Calculated properties

Formula	Symmetry	experiment	Method	Result
CaAu₂S₂	I4₁/amd	-	r²SCAN	calculated volume deformation potential of the minimum direct band gap 4.99 eV; bulk modulus (K) 42.7 GPa
ZnSnVF₆	P-31c	-	r2SCAN+U	calculated volume deformation potential of the minimum direct band gap -0.58 eV; normalized volume derivative of the magnetic moment, (V/M)(dM/dV) 0.01; bulk modulus (K) 70.9 GPa
Bi₆SeO₁₂	R-3	-	r²SCAN	calculated volume deformation potential of the minimum direct band gap 1.99 eV; bulk modulus (K) 72.3 GPa
2H-molybdenum disulfide	-	bulk modulus = 53.4 GPa	r2SCAN+rVV10	calculated volume deformation potential of the minimum direct band gap -0.43 eV; bulk modulus (K) 34.9 GPa
Pb₇Cl₂F₁₂	P-6	-	r²SCAN	calculated volume deformation potential of the minimum direct band gap 2.84 eV; bulk modulus (K) 53.9 GPa
Cr₃Ti₃Nb₂O₁₆	P1	-	r2SCAN+U	calculated volume deformation potential of the minimum direct band gap 5.71 eV; normalized volume derivative of the magnetic moment, (V/M)(dM/dV) 0.14; bulk modulus (K) 119 GPa
manganese hexafluorozirconate	R-3	-	r2SCAN+U	calculated volume deformation potential of the minimum direct band gap 0.44 eV; normalized volume derivative of the magnetic moment, (V/M)(dM/dV) 0.00; bulk modulus (K) 4.9 GPa
Cu₄P₃Se₄	P-1	-	r²SCAN	calculated volume deformation potential of the minimum direct band gap 0.17 eV; bulk modulus (K) 39.2 GPa